Q: What does RPA@r²SCAN give for Sc2PdAuAg2 (space group Amm2)?
A: The energy of mixing from ScAuAg and ScPdAg in the I4mm structure is 0.798 meV/atom.